Computed values

When the (11-20) surface of Ir-Co-Ni compound IrCo2Ni in P-6m2 (3.9 Å thick film) is calculated with PBEsol+DMFT, the largest lasting magnetic moment of any d shell in the paramagnetic regime is 1.577 Bohr magnetons, the maximum instantaneous local moment of a d shell is 1.882 Bohr magnetons and the quasiparticle mass enhancement 1/Z is 4.693.

We ran PBEsol+DMFT on Ga_Ti⁰ in Ti-Mn-Co-Ga compound TiMnCoGa in F-43m (32-site supercell) and found that its largest lasting magnetic moment of any d shell in the paramagnetic regime is 2.241 Bohr magnetons and its maximum instantaneous local moment of a d shell is 2.787 Bohr magnetons.

We ran PBEsol+DMFT on a neutral Ti vacancy in Mg2Ti3AlS8 in R-3m (28-atom cell) and found that its largest lasting magnetic moment of any d shell in the paramagnetic regime is 0.426 Bohr magnetons and its maximum instantaneous local moment of a d shell is 1.485 Bohr magnetons.

We ran PBEsol+DMFT on Fe2Ir2Mn2AlGa in P-4m2 and found that its largest lasting magnetic moment of any d shell in the paramagnetic regime is 2.718 Bohr magnetons and its maximum instantaneous local moment of a d shell is 3.125 Bohr magnetons.

When Bi substituting for Zr (site 2 of 2) in Zr3CrSe6 in R-3 (1 in 9) is calculated with PBEsol+DMFT, the largest lasting magnetic moment of any d shell in the paramagnetic regime is 4.540 Bohr magnetons and the maximum instantaneous local moment of a d shell is 4.596 Bohr magnetons.

When VSiSb(100) surface in P4/nmm (5.3 Å thick film) is calculated with PBEsol+DMFT, the largest lasting magnetic moment of any d shell in the paramagnetic regime is 2.184 Bohr magnetons and the maximum instantaneous local moment of a d shell is 2.761 Bohr magnetons.

We ran PBEsol+DMFT on perovskite KVF3 (remark: not the ground state) and found that its largest lasting magnetic moment of any d shell in the paramagnetic regime is 2.971 Bohr magnetons and its maximum instantaneous local moment of a d shell is 3.003 Bohr magnetons.

We ran PBEsol+DMFT on the (110) surface of Hf-Nb-Mn-Co compound HfNbMnCo in F-43m (6.5 Å thick film) and found that its largest lasting magnetic moment of any d shell in the paramagnetic regime is 2.448 Bohr magnetons and its maximum instantaneous local moment of a d shell is 2.943 Bohr magnetons.

We ran PBEsol+DMFT on As_i⁰ in MnTi3C2As2 in P3m1 (32-site supercell) and found that its largest lasting magnetic moment of any d shell in the paramagnetic regime is 1.681 Bohr magnetons and its maximum instantaneous local moment of a d shell is 2.454 Bohr magnetons.

When the Mn-V-Fe-Al compound Mn8V3FeAl4 in Pm-3m is calculated with PBEsol+DMFT, the largest lasting magnetic moment of any d shell in the paramagnetic regime is 1.956 Bohr magnetons and the maximum instantaneous local moment of a d shell is 2.372 Bohr magnetons.

When NiAs-type TiSe in P6_3/mmc is calculated with PBEsol+DMFT, the largest lasting magnetic moment of any d shell in the paramagnetic regime is 0.254 Bohr magnetons and the maximum instantaneous local moment of a d shell is 1.667 Bohr magnetons.

When Mn_Pd (site 1 of 2) in D022 TaPd3 (site fraction 1/27) is calculated with PBEsol+DMFT, the largest lasting magnetic moment of any d shell in the paramagnetic regime is 3.209 Bohr magnetons and the maximum instantaneous local moment of a d shell is 3.412 Bohr magnetons.

We ran PBEsol+DMFT on Na2MnTeO6 in R3 and found that its largest lasting magnetic moment of any d shell in the paramagnetic regime is 2.978 Bohr magnetons and its maximum instantaneous local moment of a d shell is 3.179 Bohr magnetons.

We ran PBEsol+DMFT on Ta_Fe in bcc Fe in Im-3m (site fraction 1/32) and found that its largest lasting magnetic moment of any d shell in the paramagnetic regime is 2.029 Bohr magnetons and its maximum instantaneous local moment of a d shell is 2.479 Bohr magnetons.

When V_Ta⁰ in Sc-Ta-Fe compound ScTaFe4 in F-43m (24-site supercell) is calculated with PBEsol+DMFT, the largest lasting magnetic moment of any d shell in the paramagnetic regime is 1.064 Bohr magnetons and the maximum instantaneous local moment of a d shell is 2.065 Bohr magnetons.

When Ni_i⁰ in hafnium nickel selenide (Hf6NiSe2) in P31m (27-site supercell) is calculated with PBEsol+DMFT, the largest lasting magnetic moment of any d shell in the paramagnetic regime is 0.054 Bohr magnetons and the maximum instantaneous local moment of a d shell is 1.073 Bohr magnetons.

We ran PBEsol+DMFT on the (110) surface of V-Mo-Fe compound VMoFe2 in P4/mmm (3.9 Å thick film) and found that its largest lasting magnetic moment of any d shell in the paramagnetic regime is 0.491 Bohr magnetons, its maximum instantaneous local moment of a d shell is 1.917 Bohr magnetons and its quasiparticle mass enhancement 1/Z is 1.547.

We ran PBEsol+DMFT on the (100) surface of WCo2Ni in I-4m2 (5.3 Å film) and found that its largest lasting magnetic moment of any d shell in the paramagnetic regime is 1.402 Bohr magnetons, its maximum instantaneous local moment of a d shell is 1.800 Bohr magnetons and its quasiparticle mass enhancement 1/Z is 3.333.

We ran PBEsol+DMFT on the La-Ni-Bi compound LaNiBi in F-43m and found that its largest lasting magnetic moment of any d shell in the paramagnetic regime is 0.016 Bohr magnetons and its maximum instantaneous local moment of a d shell is 0.956 Bohr magnetons.

When the (110) surface of In2V2O7 in C2/m (15.4 Å film) is calculated with PBEsol+DMFT, the largest lasting magnetic moment of any d shell in the paramagnetic regime is 1.102 Bohr magnetons, the maximum instantaneous local moment of a d shell is 1.828 Bohr magnetons and the quasiparticle mass enhancement 1/Z is 1.533.

We ran PBEsol+DMFT on v_N⁰ in V4CP2N in P-3m1 (32-site supercell) and found that its largest lasting magnetic moment of any d shell in the paramagnetic regime is 0.210 Bohr magnetons and its maximum instantaneous local moment of a d shell is 1.840 Bohr magnetons.

When Sc_Mo in zirconium molybdenum vanadium sulfide (ZrMo2VS8) in Imm2 (site fraction 1/4) is calculated with PBEsol+DMFT, the largest lasting magnetic moment of any d shell in the paramagnetic regime is 0.826 Bohr magnetons and the maximum instantaneous local moment of a d shell is 1.880 Bohr magnetons.

When Ru_i⁰ in strontium zirconium ruthenium oxide (Sr3Zr2RuO9) in P4/mmm (30-site supercell) is calculated with PBEsol+DMFT, the largest lasting magnetic moment of any d shell in the paramagnetic regime is 0.951 Bohr magnetons and the maximum instantaneous local moment of a d shell is 1.613 Bohr magnetons.

We ran PBEsol+DMFT on the (100) surface of YVO3 in Pnma (5.6 Å film) and found that its largest lasting magnetic moment of any d shell in the paramagnetic regime is 1.905 Bohr magnetons and its maximum instantaneous local moment of a d shell is 2.137 Bohr magnetons.

We ran PBEsol+DMFT on TiCr2Te2S4 in Cm and found that its largest lasting magnetic moment of any d shell in the paramagnetic regime is 2.997 Bohr magnetons and its maximum instantaneous local moment of a d shell is 3.264 Bohr magnetons.

We ran PBEsol+DMFT on V_C⁰ (next to 6 Cr) in Ti2Cr2C3N in R-3m (32-site supercell) and found that its largest lasting magnetic moment of any d shell in the paramagnetic regime is 0.993 Bohr magnetons and its maximum instantaneous local moment of a d shell is 2.101 Bohr magnetons.

When the (0001) surface of titanium tin oxide (Ti6Sn2O) in P-3m1 (4.7 Å thick film) is calculated with PBEsol+DMFT, the largest lasting magnetic moment of any d shell in the paramagnetic regime is 0.365 Bohr magnetons, the maximum instantaneous local moment of a d shell is 1.696 Bohr magnetons and the quasiparticle mass enhancement 1/Z is 1.365.

We ran PBEsol+DMFT on the (010) surface of scandium iron carbide (Sc3FeC4) in Immm (6.5 Å thick film) and found that its largest lasting magnetic moment of any d shell in the paramagnetic regime is 1.197 Bohr magnetons, its maximum instantaneous local moment of a d shell is 2.102 Bohr magnetons and its quasiparticle mass enhancement 1/Z is 1.718.

We ran PBEsol+DMFT on the Re-Fe-Al compound ReFe2Al3 in P2/m and found that its largest lasting magnetic moment of any d shell in the paramagnetic regime is 0.659 Bohr magnetons, its maximum instantaneous local moment of a d shell is 1.792 Bohr magnetons and its quasiparticle mass enhancement 1/Z is 1.629.

When hafnium iridium nickel germanide (HfIrNi2Ge2) in P4mm is calculated with PBEsol+DMFT, the largest lasting magnetic moment of any d shell in the paramagnetic regime is 0.085 Bohr magnetons, the maximum instantaneous local moment of a d shell is 0.986 Bohr magnetons and the quasiparticle mass enhancement 1/Z is 1.150.

We ran PBEsol+DMFT on Cu3VSTe3 in R3m and found that its largest lasting magnetic moment of any d shell in the paramagnetic regime is 0.085 Bohr magnetons and its maximum instantaneous local moment of a d shell is 1.824 Bohr magnetons.

When Ta_Ir⁰ in Ta-Ir-Co compound TaIrCo6 in P4/mmm (32-site supercell) is calculated with PBEsol+DMFT, the largest lasting magnetic moment of any d shell in the paramagnetic regime is 0.448 Bohr magnetons and the maximum instantaneous local moment of a d shell is 1.538 Bohr magnetons.